DFT results

Calculations on O vacancy in a-InGaZnO4 (quench rate 3 K/ps) (mean across samples, EF at CBM, reservoir ½O2) with DD-PBE0 (remark: a learned potential made the glass; not checked against measurements) yield a defect formation energy at the lowest-energy site, q = +2 of 2.98 eV and a defect formation energy at the lowest-energy site, q = 0 of 2.66 eV.